Calculated properties

Q: What does vdW-DF3-opt2 give for orthorhombic ordered Hf0.5Ti0.5Cr2 in Pmma (ε_[100] = -4.5%, uniaxial)?
A: The density of states within about 0.4 eV of the Fermi level is 0.740 states/eV per atom.

Task: estimate the PBEsol result for monoclinic In4N2PAs in Pm.
Answer: density of states within about 0.4 eV of the Fermi level 0.059 states/eV per atom and energy relative to the Pmm2 order -65.25 meV/atom

Task: estimate the PBEsol result for orthorhombic Mn2ReAl5 in Amm2.
Answer: density of states within about 0.4 eV of the Fermi level 0.565 states/eV per atom, spin polarisation near the Fermi level -6.67 % and largest spin moment on one atom 2.443 μB

Task: estimate the r2SCAN+D3(BJ) result for HfSnSe2Te2 in Pm (-3% biaxial strain in the (001) plane, other dimensions held).
Answer: density of states within about 0.4 eV of the Fermi level 0.241 states/eV per atom, energy relative to the unstrained cell 20.29 meV/atom and mean in-plane stress, positive in tension -3.902 GPa

Q: What does HSE06 give for trigonal Ba3Au2Zn2P4 in P-3m1 ((0001) plane strained biaxially by -3%)?
A: The density of states within about 0.4 eV of the Fermi level is 0.145 states/eV per atom.

Task: estimate the rev-vdW-DF2 result for orthorhombic SnW3Se8 in Imm2.
Answer: density of states within about 0.4 eV of the Fermi level 0.244 states/eV per atom

Q: What does AM05 give for trigonal FeCo9Pt2 in P3m1 ((11-20) plane strained biaxially by +3%)?
A: The density of states within about 0.4 eV of the Fermi level is 1.011 states/eV per atom, the spin polarisation near the Fermi level is -61.39 % and the largest spin moment on one atom is 2.690 μB.

Q: What does PBEsol give for HfZr3Si8 in P-1?
A: The density of states within about 0.4 eV of the Fermi level is 0.263 states/eV per atom and the energy relative to the Cm order is 0.094 meV/atom.

Q: What does LDA give for tetragonal Fe2Pd3Au in P4/mmm (treated as non-magnetic)?
A: The density of states within about 0.4 eV of the Fermi level is 1.860 states/eV per atom.

Task: estimate the PBEsol result for orthorhombic MgY5Mn3Ni3 in Imm2 (at the lattice parameters of MgSc5Mn3Ni3).
Answer: density of states within about 0.4 eV of the Fermi level 1.155 states/eV per atom, spin polarisation near the Fermi level -54.34 % and largest spin moment on one atom 2.557 μB

Q: What does vdW-DF-C09 give for orthorhombic FeAu2In in Pmmm?
A: The density of states within about 0.4 eV of the Fermi level is 0.725 states/eV per atom and the largest spin moment on one atom is 2.611 μB.

Task: estimate the r²SCAN result for CaMgPb2P4 in Ama2.
Answer: density of states within about 0.4 eV of the Fermi level 0.240 states/eV per atom and energy relative to the I-4 order 56.71 meV/atom

Q: What does r²SCAN give for monoclinic Fe2CoMn3 in P2/m (under biaxial strain of -1.5% in the (010) plane, other dimensions fixed) (remark: doubtful)?
A: The density of states within about 0.4 eV of the Fermi level is 1.072 states/eV per atom and the largest spin moment on one atom is 2.362 μB.

Task: estimate the PBEsol result for tetragonal RuIrNi4Al2C in P4/mmm (ε_[110] = +2.4%, uniaxial).
Answer: density of states within about 0.4 eV of the Fermi level 0.622 states/eV per atom, energy relative to the unstrained cell 3.629 meV/atom and uniaxial stress, positive in tension 4.144 GPa

Task: estimate the r²SCAN result for rhombohedral ZnGd3O in R-3m.
Answer: density of states within about 0.4 eV of the Fermi level 0.650 states/eV per atom, shear modulus (Hill average) 46.95 GPa, Young's modulus (Hill average) 117.8 GPa, elastic constant C11 139.3 GPa, elastic constant C12 48.80 GPa and elastic constant C13 52.58 GPa

Task: estimate the HSE06 result for rhombohedral B2Al5As4Bi3 in R3m.
Answer: density of states within about 0.4 eV of the Fermi level 0.069 states/eV per atom

Q: What does PBEsol give for hexagonal Cr4Al2SiC in P-6m2 (6 GPa)?
A: The density of states within about 0.4 eV of the Fermi level is 0.927 states/eV per atom, the spin polarisation near the Fermi level is 0.88 % and the largest spin moment on one atom is 0.254 μB.

Task: estimate the HSE06 result for orthorhombic U4B3C5 in Pmm2 (ε_[100] = +3.6%, uniaxial).
Answer: density of states within about 0.4 eV of the Fermi level 0.682 states/eV per atom

Task: estimate the PBEsol result for cupric molybdate-III in P-1 ((001) plane strained biaxially by -2%).
Answer: density of states within about 0.4 eV of the Fermi level 0.328 states/eV per atom and largest spin moment on one atom 0.000 μB

Q: What does BLYP give for orthorhombic Pd7AgCuSn3 in Imm2 (at the lattice parameters of Ni7AgCuSn3)?
A: The density of states within about 0.4 eV of the Fermi level is 0.317 states/eV per atom.

Task: estimate the r²SCAN result for hexagonal Zr5CdPb3 in P6_3/mcm ((0001) plane strained biaxially by -0.5%).
Answer: density of states within about 0.4 eV of the Fermi level 0.724 states/eV per atom, energy relative to the unstrained cell 0.964 meV/atom and mean in-plane stress, positive in tension -1.218 GPa

Q: What does r²SCAN give for orthorhombic V15Fe in Cmmm (16 GPa)?
A: The density of states within about 0.4 eV of the Fermi level is 1.284 states/eV per atom.

Q: What does TM give for α-titanium aluminium carbide 312 ([1-100]–[0001] shear strain: +1.5%)?
A: The density of states within about 0.4 eV of the Fermi level is 0.316 states/eV per atom.

Q: What does HSE06 give for rhombohedral Mg2OsGa3 in R-3m?
A: The density of states within about 0.4 eV of the Fermi level is 0.308 states/eV per atom.